Simulation summary

| formula | symmetry | theory | result |
|---|---|---|---|
| orthorhombic BiTlCs<sub>2</sub>Sb<sub>2</sub> | No. 63 | r2SCAN+rVV10 | formation energy -0.4 eV per atom |
| monoclinic Fe<sub>2</sub>CuLiO<sub>4</sub> | No. 6 | r2SCAN+U | net spin moment 0.0 μB per atom |
| tetragonal ScTlF<sub>4</sub> | No. 140 | DFT (r2SCAN) | net spin moment 0.0 μB per atom |
| Rb2Zn2W3O12 | R3 | DD-r2SCANH with spin-orbit coupling | difference between the lowest direct and fundamental band gaps (E<sub>dir</sub> − E<sub>g</sub>) in DD-r2SCANH 0.00 eV |